First-principles data

According to r2SCAN meta-GGA, Be2Zn3Se4Te (R3m) (-2% biaxial strain in the (11-20) plane) has a volume per atom of 21 Å³ per atom. According to HSE06 hybrid DFT, ZnHf₂N (P6₃/mmc, no. 194) has a volume per atom of 16 Å³ per atom.